First-principles data

Q: What does PBEsol give for the band of the bend of OH bonded to Zr (2 modes per cell) at the reacting site before the step Zr-O-H* + Hf(NMe2)4 → Zr-O-Hf(NMe2)3* + HNMe2 (earlier: ZrCl4 binds at O-H and loses Cl as HCl, then H2O replaces the grafted group's Cl with OH, releasing HCl (three times)) on α-cristobalite SiO2(101) with 4.9 single silanols per nm² (1.6 nm² cell) (remark: not checked against measurements; less sure, as it couples to atoms that were held)?
A: The infrared intensity (per cell, field normal to the surface) is 3.9 km/mol.